DFT results

Compound & Space group & System & Theory & Remark & Result \\
\hline
Ni2YB2C & I4/mmm & crystal structure from r2SCAN & r2SCAN with spin–orbit coupling & - & (ρ₀λ)_a, constant mean free path 9.36 ×10⁻¹⁶ Ω m²; ρλ along the c axis at constant λ 11.8 ×10⁻¹⁶ Ω m²; product of bulk resistivity and electron mean free path ρ_0λ (constant λ, conductivity averaged over directions) 10.1 ×10⁻¹⁶ Ω m² \\
antipolar orthorhombic Pbca HfO2 with a dysprosium cation fraction of 6.25% and a compensating oxygen-vacancy concentration of 1.56% of O sites & - & zero external stress, random alloy modelled by one Hf30Dy2O63 SQS & PBEsol & not checked against measurements & energy relative to the polar orthorhombic Pca2_1 phase -11.1 meV per formula unit \\
anosovite-type Ta3N5 & - & Mg_Ta, site 8f (6 N, ⟨d⟩ = 2.09 Å), chemical potentials of the pure elements & rev-vdW-DF2 with HSE06 band edges & not checked against measurements & formation energy with the Fermi level at midgap 3.57 eV; favored charge state for the Fermi level at the gap center -3 e \\
the gas-phase ion-pair formation e⁻ + Si(nPr)(OMe) → Si(OMe)⁺ + nPr⁻ + e⁻ & - & - & PBE0-D3(BJ)//ωB97X-D3(BJ) & not checked against measurements & 0 K thermochemical threshold energy 9.39 eV \\
amorphous InGaZnO4 (a-InGaZnO4) & - & O atom (bonded to 2 In and 2 Ga; to 2 In and 1 Ga without the defect; 2.24 Å from the defect) at an O vacancy (charge 0; the missing O was bonded to 2 Ga and 1 Zn; nearest metals Ga at 1.6 Å, Zn at 1.6 Å, Ga at 1.7 Å, Zn at 3.1 Å and In at 3.3 Å) & LAK on r2SCAN geometries & such values missed their lab check; a learned potential made the glass & ¹⁷O quadrupolar coupling constant C_Q 3.43 MHz \\
amorphous indium gallium zinc oxide with an atomic ratio of In:Ga:Zn = 2:1:1 & - & O atom (bonded to 1 In, 1 Ga and 1 Zn; 3.72 Å from the defect) at an O vacancy (charge +2; the missing O was bonded to 2 In and 2 Zn; nearest metals Zn at 1.8 Å, Zn at 2.1 Å, In at 2.3 Å, In at 2.7 Å and Ga at 3.3 Å) & LAK on r2SCAN geometries & such values missed their lab check; a learned potential made the glass; includes a lasting rearrangement of the glass & ¹⁷O quadrupolar coupling constant C_Q 4.76 MHz \\
Si (Fd-3m) with Ge on 0.463% of the Si sites (2.3×10²⁰ cm⁻³) & - & periodic array of neutral dopants, at the undoped r2SCAN lattice, no spin-orbit coupling & TASK on r2SCAN geometries & not checked against measurements; the relaxation didn't fully converge & electron–dopant scattering potential (rms matrix element × cell volume) for states 0.39 Å⁻¹ apart and 0.00 eV from the band edge 15 eV Å³ \\
Zr(CH2)(CH3)Cp2 adsorbed on Si-terminated ZrSi2(021) (axes c < a < b) & - & - & optB88-vdW//rev-vdW-DF2 & the same calculation in rev-vdW-DF2 missed its lab check & E_f [reference phases: Zr(s), CH4(g), H2(g)] 9.03 eV \\
gaseous Ir(PMe3) & - & name: (trimethylphosphine)iridium & ωB97M-V//ωB97X-D3(BJ) & not checked against measurements & vertical IE 6.71 eV; adiabatic ionization energy (AIE) 6.53 eV \\
hydroxylated α-Al2O3(0001) (15.3 bridging OH/nm²) & - & band of the O-H stretch of OH bonded to Mo (one mode per cell) at the reacting site after the step O-MoF5* + H2O → O-MoF4(OH)* + HF (earlier: MoF6 binds at O-H and loses F as HF), slab model with a cell area of 1.4 nm² & rev-vdW-DF2 & the product may have lower forms & d_avg of the bonds involved in the stretching mode 0.977 Å \\
Ir & - & V_Ir-mediated Cu_Ir diffusion, path: the lowest for long-range travel & PBEsol & a rival form or path lies close; this method missed its lab check & minimum eigenvalue of ΔP_ij = P_ij(saddle) − ⟨P_ij(ground state)⟩, averaged over orientations, P being the elastic dipole tensor (positive for expansion) -2.2 eV; middle principal value of the elastic dipole difference between the transition state and the orientational average of the ground state, positive for expansion 2.6 eV; max. principal value of the migration dipole tensor, transition state minus orientational average of the ground state (> 0 for expansion) 14.6 eV \\
amorphous HfO2 with 6.7 OH/nm² & - & HCOOH adsorbed, cell footprint 1.19 nm², gas pressure set to 10 Pa & transition-state theory on ωB97M-V//r2SCAN+rVV10 & not checked against measurements; one patch of a glass that a learned potential made & log10 of the equilibrium fractional coverage of the molecular (non-dissociated) precursor state at 250 °C, ignoring its reactions -1.8 \\
first transition state in the aqueous cleavage of the Si-Si bond of SiH2(OH)-SiH(SiH3)2 (a cluster model of silicon) by water & - & 3 further explicit waters, in pure water, direct path with no adduct; at this point: Si-O forms, Si-Si breaks and H transfer & B3LYP-D4/C-PCM & - & Si–Si distance to the leaving group 2.927 Å; magnitude of the imaginary frequency ν‡ 66 cm^-1; interatomic distance r(Si-O) for the developing bond 1.728 Å; angle of the bond being formed to the leaving-group bond 168 ° \\
amorphous SiO2 with 4.1 OH/nm² & - & reaction [C6H4N3]* + Ru(EtCp)2 → EtCp* + [C6H4N3]Ru(EtCp) (Ru(EtCp)2 = bis(ethylcyclopentadienyl)ruthenium) at a full inhibitor layer of benzotriazole (bound by benzotriazole + OH* → C6H4N3* + H2O; 2.1 per nm²), cell footprint 1.45 nm², gas pressure set to 10 Pa & transition-state theory on ωB97M-V//r2SCAN+rVV10 & not checked against measurements; a higher saddle may lie on the way; from a constrained structure, not a true saddle; one patch of a glass that a learned potential made; the slab has a lower form; with estimated vibrations & log10 of the first-order rate constant for reaction of the adsorbed species, in s⁻¹, at 250 °C -34.3 \\
reaction BH2F(g) + e⁻ → BHF⁺(g) + H⁻(g) + e⁻ & - & - & PBE0-D3(BJ)//ωB97X-D3(BJ) & not checked against measurements & 0 K thermochemical threshold energy 11.78 eV \\
Ni(tmeda)Cl adsorbed on Si-terminated NiSi2(111) & - & tmeda: tetramethylethylenediamine & optB88-vdW//rev-vdW-DF2 & the same calculation in rev-vdW-DF2 missed its lab check & ΔE_form, energy zero set by solid Ni and CH4, NH3, HCl and H2 gases 2.81 eV \\
amorphous In-Zn oxide (In:Zn = 1:3) & - & Zn atom (neighbours O at 1.95, 1.97, 2.03 and 2.04 Å; nearest metal Zn at 2.87 Å), defect-free, quenched sample 1 & LAK ΔSCF on r2SCAN geometries & not checked against measurements; a learned potential made the glass & Zn 2p core-level shift (CLS) from the mean Zn binding energy in the pristine film 0.15 eV \\
Mn substituting for Al at the coincidence interface of NiAl(110) with O-terminated α-quartz SiO2(0001) & - & one solute atom per 1.74 nm², matched at 15:8 surface cells, rotated by 30°, SiO2 strained by 2.9% and 0.8% & RPBE & the same calculation in r2SCAN missed its lab check; an idealized interface, with no sites tried inside the SiO2; the partner has distorted; the conductor would break within itself first; the fracture surfaces are metastable; the bare oxygen-rich face may have a lower form & Rice-Wang change in cleavage work per impurity atom (negative when embrittling), impurity left on the NiAl side of the cleaved interface -0.07 eV \\
Nd-doped wurtzite GaN with Nd on 8.33% of cation sites & - & zero external stress, random alloy modelled by one Ga44Nd4N48 SQS & PBEsol & not checked against measurements & k_t² 2.6 % \\
Si(100)-(2×1), with one H on each dimer atom & - & SiH4 adsorbed, 1.18 nm² cell & transition-state theory on rev-vdW-DF2//r2SCAN+rVV10 & not checked against measurements & log10 of the molecular desorption rate constant in s⁻¹ at 150 °C 12.7; log10 of the molecular desorption rate constant in s⁻¹ at 250 °C 13.0; log10 of the molecular desorption rate constant in s⁻¹ at 350 °C 13.1; log10 of the molecular desorption rate constant in s⁻¹ at 450 °C 13.2 \\
gas-phase reaction [ZnH(SH)]2 → 2 ZnH(SH) & - & - & a collision-limit estimate on ωB97M(2)//PBE0-D3(BJ) & not checked against measurements & log₁₀ of the upper-bound high-pressure-limit rate coefficient in s⁻¹ at 200 °C 8.4; log₁₀ of the upper-bound high-pressure-limit rate coefficient in s⁻¹ at 300 °C 10.1; log₁₀ of the upper-bound high-pressure-limit rate coefficient in s⁻¹ at 400 °C 11.2 \\
bare Ru(0001) & - & reaction MoO2Cl2 → MoO2Cl* + Cl* at a full inhibitor layer of (dimethylamino)trimethylsilane (bound by SiMe3(NMe2) → SiC5H14N* + ½ H2; 1.9 per nm²), less one molecule per cell,, 1.57 nm² cell, gas at 10 Pa & transition-state theory on optB88-vdW//r2SCAN+rVV10 & not checked against measurements; an upper limit; with estimated vibrations & log10 of the fraction of impinging molecules that react at 400 °C 0.0 \\
the reaction HF* → F* + H* on W(110) & - & - & r2SCAN+rVV10//rev-vdW-DF2 & not checked against measurements & reaction energy with each species adsorbed separately -1.81 eV \\
Be-doped rock-salt MgO (1 Be replacing Mg in 16 formula units) & - & (001) epilayer, +1% equibiaxial strain, Cm symmetry, pseudocubic axes chosen so that a ≤ b & PBEsol on r2SCAN+rVV10 geometries & not checked against measurements & mean Z*_aa(O) -1.97 e; bb component of the Born effective charge tensor averaged over O sites -1.97 e; avg. O Born effective charge (BEC, cc component) -1.96 e \\